Benchmark for Be3P2 (I41/acd)

### Density
| source | value | notes |
|---|---|---|
| r²SCAN+rVV10 | 2.25 g/cm³ | calculated |
| r2SCAN meta-GGA | 2.24 g/cm³ | calculated |
| HSEsol | 2.28 g/cm³ | calculated |
| lab | 2.23 g/cm³ | tetragonal |